Computed values

According to r2SCAN+rVV10, a lone F ad-atom on Mg(0001) has a shortest distance to an Mg atom at the most stable adsorption site of 2.02 angstrom, an adatom z coordinate at its ground-state site, with the clean surface's topmost atom at z = 0 of 0.75 angstrom, an abs(μ_spin) on the adatom (Hirshfeld, lowest site) of 0.00 μB and an energy cost of moving from the fcc to the hcp hollow of -0.064 eV.